Relaxed structures from a DFT study of these cases:
- an O vacancy with 2 N in place of 2 O beside it near the interface of amorphous La2O3 on amorphous SiO2
- an O vacancy near the interface of amorphous La2O3 on amorphous SiO2

They can include metastable forms and reference structures, such as a clean host or a free molecule. Learned potentials proposed many of the starting structures, and made any amorphous part.

A periodic cell (La36N2O121Si35, charge +1, net moment 1 μB), relaxed in r2SCAN:
194
Lattice="11 0 0 0 11 0 0 0 26.0342" pbc="T T T"
O 4.5 5.828 0.009
Si 1.39 3.883 0.099
O 5.672 8.147 0.226
O 0.911 8.217 0.245
La 1.3 0.811 0.445
O 7.397 10.86 0.491
La 8.737 2.994 0.828
O 9.938 0.447 0.851
O 2.758 3.346 0.874
La 10.368 6.454 0.893
O 0.148 3.287 0.959
O 2.998 10.364 1.001
La 2.836 7.291 1.336
O 6.145 3.338 1.567
O 8.833 4.945 2.299
La 7.203 9.049 2.326
O 5.385 10.746 2.27
O 9.44 8.282 2.513
O 0.999 6.241 2.572
La 6.472 5.375 2.827
O 1.227 0.729 2.925
O 4.107 5.867 2.916
O 8.619 2.043 2.977
La 2.569 4.217 3.245
O 2.817 8.473 3.345
La 10.041 10.993 3.338
La 6.396 1.561 3.424
La 3.249 10.708 3.354
O 6.369 7.557 3.96
O 7.764 10.405 4.151
O 3.625 2.409 4.306
La 10.904 7.434 4.314
La 9.47 3.897 4.351
O 6.872 3.945 4.529
O 0.862 4.149 4.936
La 3.999 7.325 4.939
O 10.343 1.68 5.07
O 10.437 9.512 5.284
La 1.577 1.833 5.527
O 9.253 6.189 5.532
O 3.664 5.128 5.706
O 6.163 1.304 5.758
O 2.816 10.716 5.782
La 7.559 8.402 5.901
O 1.653 7.462 6.091
La 5.257 3.448 6.192
La 8.514 0.867 6.327
O 5.314 8.335 6.687
La 1.66 5.268 6.937
La 1.193 9.621 7.008
O 8.706 2.946 7.502
O 7.427 10.287 7.522
La 4.906 10.631 7.485
O 1.707 2.83 7.649
La 8.664 5.484 7.785
O 10.453 0.144 7.95
O 6.284 4.804 7.993
O 7.989 7.637 8.166
O 4.987 2.004 8.331
O 10.868 5.101 8.465
O 2.773 10.288 8.563
La 5.317 6.91 8.87
La 10.592 2.465 8.954
N 2.91 5.723 9.244
La 9.046 9.648 9.18
La 7.029 2.854 9.289
La 3.198 2.984 9.454
O 5.092 9.184 9.809
O 8.782 1.336 10.056
O 8.54 4.539 10.156
O 10.77 8.211 10.446
La 0.625 5.848 10.461
O 0.965 3.485 10.678
La 2.997 10.096 10.749
O 2.68 1.296 10.98
N 5.907 6.586 11.181
O 8.453 9.81 11.422
O 6.439 2.425 11.617
O 4.049 3.768 11.669
La 6.338 8.834 11.788
La 7.914 5.332 12.14
La 8.458 1.126 12.255
O 4.837 10.599 12.387
Si 5.3 3.132 12.508
La 1.846 2.647 12.614
La 10.198 8.701 12.637
La 4.318 6.023 12.765
O 10.445 6.195 12.756
O 1.656 9.508 12.905
O 10.996 1.277 12.959
O 1.832 5.178 12.966
O 8.822 3.312 13.267
O 5.913 4.406 13.301
O 8.104 7.653 13.368
O 4.558 2.053 13.507
Si 4.712 0.44 13.739
Si 0.509 5.582 13.814
O 5.621 7.685 13.992
O 9.395 10.613 14.011
Si 10.571 0.633 14.402
Si 2.07 10.012 14.38
O 3.308 0.074 14.46
O 6.095 0.239 14.602
O 10.894 4.281 14.589
Si 9.508 3.389 14.715
Si 7.096 7.722 14.651
O 0.922 6.701 14.951
O 0.828 10.828 15.083
O 2.562 8.714 15.235
O 10.001 1.926 15.262
O 3.524 6.174 15.39
O 7.329 9.081 15.52
O 8.411 4.049 15.734
O 7.471 6.5 15.655
Si 2.253 7.217 15.716
Si 6.705 10.502 15.929
O 5.729 4.665 16.206
Si 7.322 5.074 16.376
Si 4.3 5.304 16.591
O 7.819 0.425 16.662
O 5.459 10.306 16.941
O 3.201 4.18 16.982
O 2.129 7.25 17.328
O 1.011 2.819 17.733
O 4.532 6.354 17.803
Si 8.295 1.148 18.026
O 7.676 5.158 17.968
O 9.906 1.309 18.121
O 7.595 2.598 18.206
Si 2.422 3.453 18.2
Si 3.384 7.366 18.366
O 3.942 8.856 18.476
Si 5.2 9.849 18.461
O 3.423 2.295 18.703
Si 10.788 2.511 18.761
O 9.815 3.804 18.926
Si 8.195 3.941 18.905
O 6.543 9.117 19.05
O 7.843 0.33 19.331
O 4.841 0.147 19.358
O 1.988 4.494 19.373
O 2.93 6.883 19.812
Si 3.778 1.236 19.867
Si 7.625 9.891 19.987
O 0.405 2.137 20.22
O 9.08 9.205 20.2
O 2.441 0.466 20.349
O 7.674 4.094 20.429
Si 2.542 5.489 20.515
Si 1.109 0.985 21.125
O 4.417 2.106 21.084
O 3.864 4.766 21.085
O 0.372 8.209 21.132
O 0.03 10.801 21.24
Si 10.274 9.383 21.303
O 6.878 10.102 21.398
O 1.517 5.921 21.704
Si 4.42 3.502 21.898
Si 7.479 3.839 22.005
Si 1.371 7.482 22.183
O 2.895 8.097 22.186
O 5.901 3.859 22.389
O 1.642 1.567 22.544
O 8.046 2.39 22.491
O 9.552 9.298 22.736
O 8.154 5.024 22.86
Si 6.347 10.077 22.885
O 4.785 9.694 23.087
O 3.526 3.336 23.247
Si 3.887 8.37 23.411
O 6.436 0.54 23.574
O 0.834 7.774 23.679
Si 2.472 2.187 23.792
O 4.91 7.186 23.797
O 7.184 9.004 23.759
Si 7.596 1.666 23.881
Si 8.766 8.678 23.971
O 8.998 7.108 24.164
Si 8.29 5.652 24.341
O 8.867 0.891 24.547
O 1.376 2.957 24.73
O 0.944 10.361 24.675
O 3.383 1.302 24.797
O 3.028 8.687 24.766
O 7.004 2.695 24.948
Si 1.321 8.842 24.859
O 6.83 5.926 25.044
Si 5.5 6.849 25.299
O 9.182 4.856 25.381
O 9.217 9.345 25.369
La 4.898 3.56 25.733
Si 8.854 10.865 25.849
O 1.388 5.46 25.95
La 4.885 10.533 25.954

A periodic cell (La36N2O121Si35, charge +1, net moment 1 μB), relaxed in r2SCAN:
194
Lattice="11 0 0 0 11 0 0 0 26.0342" pbc="T T T"
La 4.846 10.511 0.063
O 4.693 5.837 0.324
O 5.801 8.186 0.282
La 1.301 0.821 0.398
O 0.885 8.088 0.357
O 7.359 10.921 0.546
O 2.735 3.265 0.683
O 9.913 0.508 0.805
La 8.618 2.985 0.776
La 10.398 6.196 0.759
O 0.105 3.463 0.859
O 2.945 10.384 1.106
O 5.984 3.273 1.516
La 2.78 7.061 1.465
O 8.705 5.033 2.134
La 7.229 9.138 2.449
O 0.885 6.082 2.537
O 5.322 10.694 2.452
La 6.266 5.393 2.744
O 1.333 1.158 2.815
O 8.522 2.118 2.87
O 9.52 8.711 2.913
La 2.459 3.732 3.087
La 10.059 0.177 3.294
O 3.944 5.605 3.308
O 2.634 8.314 3.36
La 6.343 1.607 3.517
La 3.035 10.623 3.483
O 6.344 7.597 3.91
La 0.259 7.71 4.143
La 9.474 4.073 4.253
O 7.866 10.543 4.358
O 3.597 2.364 4.537
O 6.812 4.09 4.488
O 0.951 3.877 4.826
O 0.671 10.147 4.861
O 10.153 1.826 4.998
La 4.054 7.447 5.145
O 9.929 5.976 5.559
La 1.294 1.714 5.696
O 6.29 1.557 5.824
O 3.503 9.971 5.84
La 7.684 8.598 5.936
O 1.708 7.522 6.082
La 5.201 3.636 6.226
La 8.494 1.159 6.452
La 1.421 5.265 6.682
O 3.788 5.58 6.754
O 5.636 8.188 6.828
La 1.486 9.639 7.01
O 8.89 3.271 7.479
O 10.727 0.346 7.644
O 1.626 2.947 7.613
O 7.558 10.36 7.557
La 5.091 10.566 7.586
O 9.091 8.051 7.714
La 8.888 5.734 7.828
O 6.504 4.995 7.955
O 5.111 2.173 8.275
O 0.108 5.345 8.583
O 2.874 10.86 8.567
La 5.027 6.776 8.783
La 10.623 2.849 9.089
La 9.448 9.916 9.095
La 7.074 3.08 9.235
La 3.089 2.222 9.371
O 5.039 9.159 9.613
O 8.909 1.411 9.906
O 8.745 4.594 10.118
O 0.299 8.686 10.47
O 1.234 3.58 10.65
La 1.042 6.03 10.615
N 3.168 6.945 10.6
La 2.758 9.728 10.755
N 6.075 6.547 10.988
O 2.49 0.989 11.176
O 8.531 9.829 11.29
O 4.103 3.582 11.377
O 6.506 2.292 11.466
La 6.356 8.846 11.559
La 8.532 1.15 12.131
La 7.969 5.38 12.107
Si 5.336 3.04 12.294
O 4.733 10.405 12.356
La 1.967 2.61 12.628
La 4.306 6.006 12.61
La 10.256 8.798 12.615
O 10.582 6.293 12.661
O 10.982 1.415 12.956
O 1.589 9.543 13.026
O 5.934 4.326 13.07
O 1.866 5.123 13.076
O 8.808 3.343 13.19
O 4.596 1.97 13.313
O 8.146 7.652 13.271
Si 4.687 0.362 13.636
Si 0.52 5.633 13.823
O 5.644 7.679 13.799
O 9.439 10.673 13.954
Si 10.565 0.741 14.384
O 3.302 0.139 14.453
O 6.062 0.201 14.527
Si 7.088 7.721 14.515
Si 2.04 10.11 14.458
O 10.749 4.433 14.61
Si 9.434 3.444 14.666
O 0.91 6.791 14.929
O 0.828 0.003 15.121
O 9.941 2.002 15.245
O 3.499 6.295 15.38
O 2.495 8.844 15.377
O 7.324 9.063 15.408
O 7.412 6.491 15.542
O 8.274 4.027 15.654
Si 2.217 7.306 15.735
Si 6.661 10.455 15.852
O 5.628 4.706 16.126
Si 7.226 5.083 16.295
O 7.745 0.366 16.65
Si 4.216 5.357 16.552
O 3.097 4.235 16.911
O 5.413 10.19 16.851
O 2.073 7.25 17.351
O 0.943 2.838 17.69
O 4.464 6.332 17.826
O 7.583 5.127 17.893
Si 8.238 1.104 17.999
O 9.849 1.293 18.061
Si 2.351 3.49 18.14
O 7.521 2.549 18.169
Si 3.326 7.358 18.389
Si 5.165 9.825 18.398
O 3.902 8.843 18.499
O 3.376 2.341 18.625
Si 10.718 2.501 18.705
Si 8.107 3.912 18.835
O 9.729 3.783 18.875
O 6.508 9.116 19.016
O 4.811 0.178 19.221
O 7.848 0.294 19.337
O 1.925 4.51 19.338
Si 3.735 1.244 19.751
O 2.867 6.89 19.843
Si 7.569 9.864 19.996
O 2.395 0.463 20.216
O 0.338 2.114 20.164
O 9.002 9.145 20.281
O 7.583 4.067 20.364
Si 2.476 5.477 20.507
Si 1.068 0.945 21.025
O 4.368 2.08 20.999
O 3.798 4.737 21.062
O 0.33 8.166 21.233
O 0 10.753 21.155
Si 10.233 9.352 21.339
O 6.757 10.066 21.381
O 1.463 5.872 21.723
Si 4.363 3.457 21.839
Si 7.412 3.828 21.944
Si 1.327 7.413 22.268
O 2.866 7.996 22.307
O 5.838 3.818 22.353
O 1.617 1.476 22.46
O 7.999 2.392 22.458
O 8.057 5.059 22.766
O 9.562 9.341 22.804
Si 6.283 10.031 22.891
O 3.483 3.257 23.195
O 4.745 9.602 23.178
O 6.379 0.512 23.544
Si 3.846 8.29 23.538
Si 2.427 2.097 23.715
O 7.164 8.968 23.732
Si 7.54 1.638 23.831
O 0.801 7.673 23.778
O 4.84 7.093 23.979
Si 8.74 8.679 23.997
O 8.979 7.099 24.158
Si 8.266 5.634 24.26
O 8.795 0.858 24.518
O 1.296 2.886 24.613
O 3.306 1.208 24.74
O 0.878 10.24 24.772
O 6.947 2.673 24.896
O 2.992 8.622 24.892
O 6.843 5.887 25.048
Si 1.287 8.733 24.973
O 9.19 4.76 25.204
Si 5.57 6.85 25.435
O 9.123 9.334 25.426
La 4.893 3.574 25.623
O 1.497 5.433 25.787
Si 8.799 10.882 25.859
Si 1.38 3.858 25.969

A periodic cell (La36N2O121Si35, charge +2), relaxed in r2SCAN:
194
Lattice="11 0 0 0 11 0 0 0 26.0342" pbc="T T T"
O 5.793 8.198 0.247
O 4.696 5.844 0.278
O 0.897 8.211 0.317
La 1.338 0.877 0.385
O 7.419 10.929 0.566
O 2.767 3.376 0.718
O 9.973 0.501 0.828
La 8.717 3.043 0.787
O 0.18 3.384 0.923
La 10.287 6.475 0.874
O 2.976 10.411 1.023
La 2.757 7.152 1.357
O 6.058 3.261 1.511
O 8.703 5.003 2.235
La 7.286 9.052 2.335
O 5.344 10.713 2.371
O 0.901 6.156 2.523
O 9.484 8.24 2.522
La 6.252 5.358 2.694
O 1.392 1.086 2.933
O 8.611 2.16 2.938
La 2.225 4.013 3.068
O 3.885 5.677 3.171
La 10.115 0.201 3.308
O 2.61 8.374 3.349
La 6.452 1.558 3.409
La 3.156 10.592 3.365
O 6.285 7.551 3.863
O 7.936 10.429 4.145
La 0.091 7.606 4.245
La 9.324 4.087 4.351
O 6.804 4.06 4.478
O 3.429 2.852 4.717
O 0.751 4.278 4.922
O 10.269 1.855 5.019
La 3.954 7.305 4.975
O 0.104 9.838 5.002
La 1.508 1.802 5.59
O 6.277 1.435 5.722
O 9.268 6.476 5.673
La 7.573 8.34 5.845
O 2.998 10.723 5.79
O 1.666 7.491 6.132
La 5.239 3.572 6.222
La 8.571 1.012 6.368
O 5.331 8.351 6.59
O 3.925 5.627 6.714
La 1.605 5.231 6.877
La 1.346 9.698 7.038
O 7.612 10.212 7.318
La 5.064 10.674 7.447
O 8.803 3.122 7.561
O 1.648 2.837 7.651
O 10.541 0.168 7.856
La 8.795 5.643 7.984
O 6.426 4.909 8.065
O 5.098 2.074 8.245
O 7.775 7.636 8.351
La 5.219 6.906 8.512
O 0.077 5.225 8.609
O 2.859 10.746 8.646
La 10.614 2.569 9.043
La 9.083 9.706 9.153
La 7.046 2.932 9.286
La 3.099 2.141 9.429
O 5.314 9.477 9.467
O 8.792 1.29 9.982
O 8.532 4.614 10.278
O 10.777 8.212 10.407
N 3.184 6.848 10.511
La 0.972 5.941 10.618
O 1.16 3.357 10.658
La 3.091 9.65 10.716
N 4.426 7.329 10.94
O 2.667 0.882 11.257
O 4.063 3.568 11.412
O 8.433 9.766 11.374
La 6.284 8.691 11.495
O 6.535 2.375 11.556
La 8.418 0.987 12.214
Si 5.314 3.09 12.328
O 5.107 10.527 12.299
La 8.161 5.136 12.365
La 1.923 2.45 12.643
La 10.21 8.65 12.59
La 4.049 5.969 12.802
O 10.525 6.117 12.776
O 10.915 1.271 12.913
O 1.656 9.353 12.892
O 5.888 4.456 13.011
O 1.802 4.956 13.152
O 8.102 7.52 13.215
O 8.867 3.171 13.318
O 4.654 2.012 13.396
Si 4.827 0.388 13.621
O 5.639 7.543 13.76
Si 0.493 5.498 13.931
O 9.445 10.521 14.006
Si 2.116 9.971 14.305
O 3.397 10.98 14.268
Si 10.588 0.591 14.361
Si 7.073 7.622 14.492
O 6.137 0.244 14.604
Si 9.479 3.28 14.806
O 10.742 4.324 14.767
O 0.919 6.692 14.979
O 0.93 10.887 14.979
O 10.03 1.835 15.304
O 2.552 8.738 15.277
O 3.504 6.221 15.41
O 7.277 8.981 15.365
O 7.461 6.378 15.493
O 8.27 3.891 15.716
Si 2.227 7.247 15.756
Si 6.707 10.401 15.882
O 5.648 4.659 16.157
Si 7.251 5.008 16.323
Si 4.243 5.313 16.602
O 7.82 0.269 16.693
O 5.456 10.158 16.88
O 3.122 4.207 16.966
O 2.101 7.263 17.364
O 0.974 2.81 17.721
O 4.493 6.332 17.834
O 7.616 5.094 17.911
Si 8.279 1.065 18.027
O 9.889 1.259 18.104
O 7.561 2.515 18.177
Si 2.372 3.463 18.195
Si 3.356 7.359 18.405
Si 5.199 9.815 18.431
O 3.929 8.841 18.523
O 3.405 2.326 18.678
Si 10.752 2.474 18.74
O 9.761 3.757 18.892
Si 8.141 3.878 18.859
O 6.537 9.098 19.051
O 4.849 0.169 19.251
O 7.864 0.29 19.373
O 1.937 4.493 19.38
Si 3.784 1.236 19.805
O 2.886 6.881 19.848
Si 7.602 9.854 20.019
O 0.382 2.107 20.196
O 2.45 0.458 20.29
O 9.041 9.145 20.277
O 7.621 4.053 20.386
Si 2.511 5.472 20.528
O 4.433 2.084 21.038
O 3.856 4.745 21.047
Si 1.111 0.949 21.07
O 0.356 8.163 21.206
O 0.047 10.754 21.187
Si 10.27 9.356 21.336
O 6.804 10.071 21.407
Si 4.418 3.48 21.849
O 1.518 5.884 21.755
Si 7.462 3.825 21.97
Si 1.364 7.441 22.25
O 2.897 8.042 22.275
O 5.888 3.843 22.383
O 1.641 1.52 22.498
O 8.034 2.378 22.469
O 8.14 5.027 22.81
O 9.584 9.351 22.795
Si 6.326 10.048 22.911
O 3.516 3.316 23.197
O 4.781 9.636 23.188
Si 3.873 8.319 23.51
O 6.424 0.52 23.589
Si 2.453 2.173 23.731
O 0.83 7.747 23.749
O 7.193 8.982 23.761
Si 7.591 1.651 23.858
O 4.856 7.11 23.941
Si 8.775 8.693 23.994
O 9.016 7.117 24.155
Si 8.315 5.651 24.289
O 8.855 0.877 24.54
O 1.332 2.969 24.635
O 0.935 10.339 24.72
O 3.348 1.302 24.767
O 7.013 2.697 24.919
O 3.017 8.659 24.862
Si 1.313 8.822 24.922
O 6.87 5.915 25.037
O 9.223 4.842 25.307
Si 5.58 6.859 25.397
O 9.175 9.348 25.421
La 4.914 3.566 25.621
O 1.427 5.51 25.863
Si 8.857 10.894 25.87
Si 1.385 3.93 26.005
La 4.894 10.539 26.021

A periodic cell (La36N2O121Si35, charge +2), relaxed in r2SCAN:
194
Lattice="11 0 0 0 11 0 0 0 26.0342" pbc="T T T"
La 4.934 10.5 0.015
O 4.649 5.83 0.271
O 5.899 8.139 0.278
La 1.305 0.853 0.357
O 0.937 8.151 0.412
O 2.659 3.539 0.624
O 7.393 10.879 0.552
La 8.69 2.937 0.721
La 10.151 6.501 0.748
O 9.949 0.444 0.799
O 0.062 3.281 0.955
O 3.058 10.562 1.017
La 2.631 6.741 1.46
O 5.518 3.171 1.644
O 8.663 5.028 2.013
La 7.23 9.061 2.383
O 5.398 10.556 2.464
O 0.559 5.997 2.551
La 6.337 5.319 2.707
O 1.355 1.049 2.798
O 8.608 2.102 2.829
O 9.512 8.603 2.788
La 3.083 3.405 2.976
O 2.552 8.182 3.245
La 10.085 0.154 3.281
O 3.982 5.581 3.273
La 3.101 10.515 3.365
La 6.369 1.525 3.612
La 10.185 4.009 3.765
O 6.402 7.521 3.926
La 0.267 7.671 4.143
O 3.885 1.797 4.313
O 6.668 3.912 4.368
O 7.923 10.53 4.395
O 1.481 3.667 4.626
O 0.598 10.088 4.919
O 10.315 1.856 5.027
La 4.108 7.451 5.013
O 10.28 5.632 5.439
La 1.519 1.567 5.584
O 3.501 9.901 5.763
La 7.684 8.587 5.881
O 1.811 7.432 5.989
O 6.323 1.5 6.065
La 5.557 3.774 6.347
La 8.576 1.118 6.457
La 1.751 5.157 6.534
O 4.101 5.617 6.625
O 5.609 8.259 6.834
La 1.454 9.479 6.992
O 9.306 7.956 7.429
La 5.04 10.549 7.447
O 1.736 2.754 7.535
O 7.583 10.259 7.544
La 9.236 5.622 7.597
O 8.965 3.15 7.716
O 6.865 5.306 7.825
O 10.627 0.185 7.891
O 2.856 10.669 8.432
O 5.2 2.855 8.533
O 0.492 5.193 8.514
La 5.147 6.794 8.65
La 10.776 2.34 9.047
N 1.961 5.41 8.975
La 9.31 9.671 9.117
La 3.117 3.102 9.443
La 7.283 3.37 9.413
O 4.926 9.089 9.661
O 8.823 1.531 10.08
O 8.956 5.078 10.25
O 10.8 8.302 10.554
La 0.316 5.823 10.732
La 2.923 10.196 10.668
O 0.827 3.462 10.84
O 2.577 1.344 10.953
N 5.826 6.515 11.078
O 8.382 9.846 11.328
O 6.47 2.672 11.598
La 6.272 8.807 11.618
O 3.951 3.837 11.707
La 8.357 1.158 12.22
La 7.855 5.446 12.29
O 4.821 10.622 12.287
Si 5.255 3.235 12.497
La 1.783 2.662 12.674
La 10.115 8.801 12.686
La 4.216 6.081 12.787
O 1.624 9.535 12.829
O 10.896 1.272 12.92
O 1.69 5.251 13.034
O 10.293 6.297 12.99
O 8.794 3.373 13.257
O 7.976 7.728 13.315
O 4.59 2.062 13.433
O 5.802 4.496 13.362
Si 4.677 0.448 13.657
O 5.519 7.744 13.91
Si 0.413 5.645 13.965
O 9.267 10.665 14.014
O 3.231 0.14 14.333
Si 2.015 10.05 14.303
Si 10.477 0.66 14.375
O 6.006 0.202 14.582
Si 6.976 7.759 14.61
Si 9.432 3.416 14.732
O 10.812 4.321 14.704
O 0.746 10.827 15.008
O 0.862 6.749 15.083
O 9.934 1.946 15.248
O 2.524 8.775 15.18
O 3.479 6.263 15.437
O 7.353 6.47 15.541
O 7.225 9.062 15.539
O 8.287 4.035 15.721
Si 2.216 7.312 15.76
Si 6.595 10.488 15.932
O 5.615 4.694 16.247
Si 7.213 5.082 16.357
Si 4.206 5.364 16.645
O 7.701 0.398 16.689
O 5.339 10.28 16.931
O 3.073 4.268 17.009
O 2.092 7.405 17.363
O 0.9 2.892 17.733
O 7.586 5.164 17.947
O 4.441 6.395 17.875
Si 8.211 1.144 18.028
O 9.82 1.343 18.055
O 7.482 2.583 18.19
Si 2.318 3.496 18.214
Si 3.312 7.431 18.439
Si 5.154 9.89 18.485
O 3.906 8.898 18.619
O 3.329 2.321 18.656
Si 10.68 2.53 18.745
Si 8.063 3.931 18.892
O 9.681 3.797 18.967
O 6.52 9.171 19.034
O 4.822 0.227 19.337
O 7.863 0.339 19.38
O 1.91 4.486 19.44
Si 3.709 1.278 19.826
O 2.772 6.926 19.848
Si 7.592 9.897 20.016
O 0.305 2.107 20.185
O 2.386 0.478 20.301
O 9.018 9.162 20.28
O 7.479 4.049 20.403
Si 2.469 5.513 20.549
Si 1.04 0.966 21.071
O 4.307 2.167 21.053
O 3.862 4.856 21.052
O 10.994 10.757 21.204
O 0.327 8.162 21.268
Si 10.237 9.351 21.356
O 6.792 10.092 21.408
O 1.472 5.875 21.786
Si 4.315 3.555 21.869
Si 7.352 3.809 21.985
Si 1.326 7.422 22.312
O 2.865 8.001 22.325
O 1.546 1.551 22.498
O 7.944 2.374 22.496
O 5.789 3.819 22.463
O 8.05 5.028 22.776
O 9.544 9.327 22.811
Si 6.282 10.032 22.901
O 3.337 3.44 23.169
O 4.742 9.611 23.17
Si 3.861 8.289 23.542
O 6.354 0.496 23.598
Si 2.336 2.246 23.72
O 0.815 7.694 23.826
O 7.153 8.973 23.756
Si 7.524 1.613 23.872
O 4.879 7.106 23.96
Si 8.725 8.655 23.991
O 8.946 7.075 24.157
Si 8.262 5.594 24.267
O 8.797 0.826 24.528
O 1.17 2.962 24.637
O 3.29 1.419 24.734
O 0.928 10.256 24.768
O 3.035 8.616 24.912
O 6.941 2.626 24.97
Si 1.336 8.752 25.009
O 6.835 5.824 25.059
O 9.213 4.761 25.219
Si 5.581 6.828 25.425
O 9.144 9.277 25.432
La 4.825 3.549 25.552
O 1.117 5.494 25.829
Si 8.829 10.835 25.86
Si 1.191 3.919 26.008

A periodic cell (La36N2O121Si35, charge +2), relaxed in r2SCAN:
194
Lattice="11 0 0 0 11 0 0 0 26.0342" pbc="T T T"
Si 1.153 3.972 0
La 4.98 10.459 0.087
La 1.34 0.883 0.329
O 4.667 5.829 0.335
O 5.904 8.136 0.333
O 0.942 8.181 0.456
La 8.711 2.998 0.706
O 2.622 3.612 0.665
O 7.427 10.855 0.667
O 9.988 0.459 0.789
La 10.083 6.622 0.829
O 0.051 3.276 0.97
O 3.07 10.576 1.02
La 2.584 6.703 1.515
O 5.404 3.121 1.684
O 8.587 5.037 2.046
La 7.225 9.007 2.509
O 5.373 10.533 2.513
O 0.49 6.006 2.616
O 9.524 8.45 2.635
La 6.243 5.325 2.744
O 1.402 1.079 2.796
O 8.576 2.106 2.813
La 3.014 3.353 3.029
La 10.114 0.149 3.213
O 3.901 5.53 3.343
O 2.519 8.134 3.323
La 3.059 10.452 3.376
La 6.401 1.543 3.509
La 10.119 4.064 3.799
O 6.325 7.482 4.056
La 0.206 7.663 4.208
O 6.454 3.898 4.387
O 8.013 10.392 4.368
O 3.793 1.857 4.572
O 1.403 3.712 4.689
O 10.324 1.836 4.892
O 0.623 10.077 4.876
La 4.014 7.342 5.162
O 10.202 5.636 5.502
La 1.452 1.578 5.613
O 3.503 9.851 5.717
O 6.426 1.432 5.873
O 1.726 7.423 6.111
La 7.565 8.528 6.057
La 5.23 3.564 6.261
La 8.709 1.027 6.36
La 1.482 5.109 6.633
O 3.87 5.49 6.8
La 1.497 9.529 7.005
O 5.514 8.121 7.078
La 5.095 10.794 7.155
O 8.983 3.037 7.527
O 1.67 2.775 7.587
O 9.122 7.913 7.553
O 7.495 10.33 7.593
O 10.704 0.146 7.735
La 8.975 5.539 7.779
O 6.565 4.791 7.928
O 5.095 2.03 8.22
O 0.167 5.242 8.521
O 3.05 10.671 8.508
La 5.147 6.54 8.802
La 7.176 2.792 9.126
La 9.352 9.773 9.143
La 10.652 2.664 9.18
La 3.114 2.118 9.362
O 8.858 1.241 9.991
O 8.939 4.346 10.022
O 7.004 6.764 10.409
O 0.204 8.631 10.439
La 1.023 5.945 10.543
N 3.114 7.044 10.526
O 1.297 3.524 10.625
La 2.442 9.585 10.683
N 4.242 7.843 10.891
O 2.527 0.891 11.165
O 4.06 3.638 11.246
O 6.641 2.752 11.42
O 8.523 9.751 11.382
La 6.384 8.653 11.652
La 8.099 5.268 11.914
La 8.32 1.05 12.21
Si 5.338 3.318 12.189
O 5.858 10.97 12.294
La 2.011 2.568 12.593
O 10.555 6.256 12.597
La 10.191 8.745 12.679
O 10.897 1.581 12.778
La 4.01 6.226 12.761
O 5.787 4.725 12.868
O 1.569 9.48 12.936
O 1.804 5.085 13.132
O 4.75 2.205 13.283
O 8.703 3.338 13.26
O 8.112 7.572 13.326
Si 5.079 0.607 13.542
Si 0.456 5.668 13.827
O 5.631 7.666 13.792
O 3.638 10.933 13.905
O 9.665 10.686 13.984
Si 10.694 0.892 14.24
Si 2.216 10.198 14.22
Si 7.061 7.72 14.566
Si 9.374 3.494 14.707
O 10.617 4.579 14.676
O 1.194 0.381 14.761
O 6.12 0.542 14.799
O 0.891 6.928 14.827
O 10.035 2.072 15.196
O 2.504 8.994 15.287
O 7.231 9.17 15.295
O 3.429 6.411 15.372
O 8.207 4.061 15.714
O 7.36 6.586 15.692
Si 2.164 7.469 15.691
Si 6.666 10.532 15.946
O 5.551 4.806 16.124
Si 7.162 5.127 16.358
Si 4.148 5.471 16.565
O 7.827 0.277 16.79
O 3.027 4.36 16.933
O 5.415 10.22 16.924
O 2.011 7.46 17.3
O 0.878 2.977 17.722
O 4.377 6.477 17.812
O 7.462 5.124 17.965
Si 8.262 1.12 18.088
O 9.86 1.365 18.102
O 7.487 2.542 18.193
Si 2.311 3.574 18.16
Si 3.241 7.504 18.382
Si 5.142 9.918 18.481
O 3.322 2.386 18.577
O 3.856 8.964 18.573
Si 10.677 2.603 18.75
O 9.642 3.845 18.941
Si 8.017 3.912 18.892
O 6.48 9.21 19.109
O 4.793 0.289 19.28
O 1.938 4.548 19.409
O 7.896 0.362 19.461
Si 3.691 1.357 19.767
O 2.719 7.003 19.802
Si 7.572 9.924 20.078
O 0.301 2.21 20.201
O 2.367 0.573 20.271
O 8.99 9.169 20.34
O 7.464 4.015 20.419
Si 2.465 5.588 20.521
O 4.284 2.264 20.985
O 3.868 4.958 21.04
Si 1.022 1.038 21.059
O 10.975 10.823 21.173
O 0.336 8.234 21.306
Si 10.233 9.412 21.381
O 6.769 10.15 21.464
Si 4.295 3.632 21.837
O 1.454 5.923 21.757
Si 7.33 3.812 22.006
Si 1.322 7.454 22.332
O 2.875 7.997 22.356
O 1.514 1.596 22.504
O 7.899 2.374 22.541
O 5.762 3.851 22.466
O 8.041 5.023 22.797
O 9.555 9.407 22.846
Si 6.259 10.059 22.953
O 3.295 3.512 23.12
O 4.731 9.609 23.219
Si 3.861 8.281 23.584
O 6.301 0.516 23.674
Si 2.302 2.334 23.703
O 7.155 9.014 23.796
Si 7.48 1.629 23.924
O 0.817 7.704 23.852
O 4.88 7.102 24.011
Si 8.732 8.691 24
O 8.943 7.108 24.114
Si 8.27 5.627 24.273
O 8.745 0.833 24.584
O 1.151 3.052 24.636
O 3.259 1.522 24.728
O 0.953 10.262 24.781
O 6.914 2.654 25.02
O 3.036 8.599 24.955
Si 1.343 8.755 25.042
O 6.854 5.855 25.087
O 9.225 4.816 25.239
Si 5.588 6.827 25.474
O 9.153 9.286 25.453
La 4.77 3.542 25.578
O 1.061 5.548 25.898
Si 8.829 10.833 25.909
